## Na$_2$CeS$_3$ [C2/m]
r²SCAN shifted to the HSE06 gap results
refractive index at long wavelengths: 2.33
electronic permittivity: 5.45
refractive index at 589 nm: 2.62
birefringence at long wavelengths: 0.172
birefringence at 589 nm: 0.292
onset of direct absorption at 1 per μm: 2.57 eV

## Ti2SiN [P63/mmc]
r²SCAN results
remark: metallic, and in good metals electrons carry most of the heat
electronic thermal conductivity by Wiedemann Franz at 300 K: 57 W/(m K)
bulk over shear modulus: 1.58
longitudinal sound speed: 8.73 km/s
transverse sound speed: 5.11 km/s
mean sound speed: 5.66 km/s
Debye temperature: 732 K
minimum lattice thermal conductivity: 2.0 W/(m K)

## VCo$_5$Ga$_4$ [P4/mmm]
r²SCAN results
nearest neighbours (V–Co): 2.46 Å
nearest neighbours (Co–Ga): 2.48 Å

## Sc$_6$SiAs$_2$Te$_3$ [C2/m]
r²SCAN results
states at the Fermi level: 0.40 per eV per atom